DFT results

BaIrGa3 (space group Cmcm)
functional: r2SCAN
net moment: 0.0 μB/atom

Na2Ni3O5 (space group C2/m)
functional: r2SCAN+U
density: 5.23 g/cm³
energy above competing phases: 42 meV/atom
states at Fermi level: 0.19 per eV per atom

FeAl15Sb12As4 (space group R3m)
functional: r2SCAN+rVV10
energy of formation: -0.2 eV/atom

ZrNbRh6 (space group P63/mmc)
functional: r2SCAN
volume: 15 Å³/atom

Co7Ni2 (space group P-31m)
functional: r2SCAN
shear modulus: 99 GPa
Young's modulus: 258 GPa

Al2Te2Se (space group Cc), (31-1) surface
functional: r2SCAN+rVV10
surface energy: 0.5 J/m2

BiInSe (space group Pnma)
functional: HSE06
energy of formation: -0.4 eV/atom

TiNb7 (space group I4/mmm), (116) surface
functional: PBEsol
surface energy: 2.4 J/m2

Ca8Mo15SbO32 (space group C2)
functional: r2SCAN+U
volume: 14 Å³/atom

AgIn2SbTe2 (space group I-4m2), (001) surface
functional: r2SCAN+rVV10
remark: may be polar
surface energy: 0.8 J/m2

La32SbN31 (space group Pm-3m), (100) surface
functional: r2SCAN
surface energy: 0.5 J/m2

Mg2HgS3 (space group Fdd2)
functional: HSE06
volume: 24 Å³/atom

YNi4Si (space group Cmmm), (110) surface, no spin
functional: r2SCAN
surface energy: 2.0 J/m2

Cr8O21 (space group P-1)
functional: r2SCAN+U
largest atomic moment: 2.27 μB
magnetisation: 0.00 T
lead of parallel spins over the best other order: -15 meV per magnetic atom

Sc8Zr24Si (space group P4/mmm), no spin
functional: r2SCAN
theoretical band gap: 0.0 eV

Mn7InN2 (space group P4/mmm)
functional: r2SCAN+rVV10
energy of formation: -0.4 eV/atom

ordered CdSe0.8S0.2 (space group P3m1), substitutional silver impurity at the cadmium site
functional: the study of a defect (r2SCAN+rVV10, against HSE06's band edges, with one trapped carrier's self-interaction removed)
defect's formation energy in mid-gap, under the growth that favours it: 0.56 eV

SrPd2Zn9 (space group I41/amd)
functional: r2SCAN
volume: 16 Å³/atom

ordered Mg0.5Zn0.5SiAs2 (space group I-4)
functional: r2SCAN
density: 4.12 g/cm³
energy above competing phases: 14 meV/atom
cohesive energy: 3.34 eV/atom

CoNiAs2 (space group P-3m1)
functional: r2SCAN
density: 8.06 g/cm³
energy above competing phases: 43 meV/atom
cohesive energy: 4.00 eV/atom
states at Fermi level: 0.57 per eV per atom

Mn4Al3 (space group C2/m), (100) surface
functional: r2SCAN
work function: 4.2 eV

thorium triselenide (ThSe3) (space group P21/m)
functional: r2SCAN+rVV10
volume: 29 Å³/atom

fluorite-type PtSn2 (space group Fm-3m), (111) surface
functional: LDA
work function: 4.4 eV

KLuZnSe3 (space group Cmcm)
functional: HSE06
theoretical least direct gap: 3.13 eV
density: 5.22 g/cm³
energy above competing phases: 16 meV/atom